V₂Mo₂Al₃ [R3̄m, no. 166] was studied in DFT-r2SCAN, where its lightness (L*) equals 81, its a* equals -3, its colour coordinate b* equals 5 and its C*_ab equals 6.
Mg2Ga6Al [Amm2] was studied in DFT-r2SCAN, where its lightness (L*) equals 96, its a* equals 0.00, its colour coordinate b* equals 0.00 and its C*_ab equals 0.00.
Within DFT-r2SCAN, Zr₅Ge₃Si [P6₃/mcm, no. 193] is found to have a lightness (L*) of 77, an a* of 0.00, a colour coordinate b* of 5 and a C*_ab of 5.
NiPdCu₂ [P4/mmm, no. 123] was studied in DFT-r2SCAN, where its lightness (L*) equals 84, its a* equals 0.00, its colour coordinate b* equals 5 and its C*_ab equals 5.
RhIrAl₂ [P4/mmm, no. 123] was studied in DFT-r2SCAN, where its lightness (L*) equals 72, its a* equals 2, its colour coordinate b* equals 4 and its C*_ab equals 5.
Within DFT-r2SCAN, ThCoSi₃ [I4mm, no. 107] is found to have a lightness (L*) of 79, an a* of 1, a colour coordinate b* of 1 and a C*_ab of 2.
Sc2IrCu [P4/mmm] was studied in DFT-r2SCAN, where its lightness (L*) equals 72, its a* equals 2, its colour coordinate b* equals 8 and its C*_ab equals 8.
Sc₆NbIn₅ [Cmmm, no. 65] was studied in DFT-r2SCAN, where its lightness (L*) equals 78, its a* equals 1, its colour coordinate b* equals 2 and its C*_ab equals 2.